Computed values

| Compound | Space group | Case | Theory | Remark | Result |
|---|---|---|---|---|---|
| diamond cubic Si | Fd-3m, No. 227 | Ta at a substitutional site, q = -1, spin state 2S = 2 | HSE | from a small supercell, whose images affect the defect strongly | isotropic on-site force constant of Ta 15.8 eV/Å² |
| amorphous SiO<sub>2</sub> with a methylated surface, used as a model of SiOCH, having 2.8 Si-CH<sub>3</sub> and 1.4 OH per square nanometer | - | reaction [C6H14Si]H* + RuO4 → [C6H14Si]ORuO2(OH)* at a full inhibitor layer of butyl(dimethylamino)dimethylsilane (bound by SiMe2(nBu)(NMe2) + H* → SiC6H15* + C2H7N; 0.7 per nm²), A = 1.45 nm² per cell | rev-vdW-DF2//r2SCAN+rVV10 | not checked against measurements; one patch of a glass that a learned potential made; the slab may have a lower form | apparent barrier (transition state vs. separated reactants) 0.61 eV; E<sub>a</sub> from the adsorbed state 0.96 eV; energy of the adsorbed products relative to the separated reactants -1.00 eV |
| Al<sub>2</sub>O<sub>3</sub> | R-3c, No. 167 | α-Al2O3 structure type, biaxial tension, ε<sub>xx</sub> = ε<sub>yy</sub>, σ<sub>zz</sub> = 0, z ⊥ (10-10) | r²SCAN | past the first instability in r2SCAN | average biaxial true stress at 9.4% equibiaxial strain 34.3 GPa; average biaxial true stress at 9.8% equibiaxial strain 34.5 GPa; average biaxial true stress at 10% equibiaxial strain 34.6 GPa; average biaxial true stress at 10.2% equibiaxial strain 34.1 GPa; average biaxial true stress at 10.5% equibiaxial strain 30.1 GPa; average biaxial true stress at 11% equibiaxial strain 21.5 GPa |
| amorphous InGaZnO4 of low density (5.24 g/cm³) | - | Zn atom (bonded to 4 O; to 5 O without the defect; 2.42 Å from the defect) at an O vacancy holding two H (charge 0; as two H on metals; the missing O was bonded to 2 In and 2 Zn; nearest metals Zn at 2.1 Å, In at 2.2 Å, Zn at 2.6 Å, In at 3.2 Å and Ga at 3.4 Å) | r²SCAN | not checked against measurements; a learned potential made the glass; includes a lasting rearrangement of the glass; with the core hole its sign may differ | initial-state ΔBE(Zn 1s) vs. the Zn mean in the defect-free film 0.33 eV; initial-state Zn 1s core-level shift (CLS) from the same atom's binding energy in the pristine structure 0.29 eV |
| MgO | Fm-3m | La on Mg's site, charge +1, no free-carrier scattering, 1e20 defects/cm³ | HSE06 (partly with r2SCAN force constants) + T-matrix and Boltzmann transport | the same calculation in r2SCAN missed its lab check on dopants that give free carriers; the defect's scattering is probably a little low | 200 K lattice thermal conductivity 47.5 W/m·K; 400 K lattice thermal conductivity 27.5 W/m·K; 600 K lattice thermal conductivity 19.0 W/m·K |
| the gas-phase dissociation BCl2(SMe)⁻ → BCl(SMe)⁻ + Cl | - | - | ωB97M-V//ωB97X-D3(BJ) | not checked against measurements | dissociation energy D_0 4.07 eV |
| isolated neutral K–W atom pair | - | lowest-lying state found, central collision (b = 0), energy in the centre-of-mass frame | scalar-relativistic MP2 | not checked against measurements; lacks spin-orbit coupling, which matters here | minimum interatomic separation R<sub>min</sub> in a collision at 3 eV 1.983 angstrom; minimum interatomic separation R<sub>min</sub> in a collision at 10 eV 1.654 angstrom; minimum interatomic separation R<sub>min</sub> in a collision at 30 eV 1.376 angstrom; minimum interatomic separation R<sub>min</sub> in a collision at 100 eV 1.080 angstrom |
| C | Fd-3m, No. 227 | H in an interstitial position, neutral charge state with 1 unpaired electron | r²SCAN | - | distance between H and its 2 nearest C neighbours 1.13 angstrom; H–C bond-stretching force constant (2 nearest C neighbours) 3.4 eV/Å²; distance from H to each of its 3rd to 8th closest C neighbors 2.00 angstrom; H–C bond-stretching force constant k (3rd–8th closest C atoms) 4.1 eV/Å² |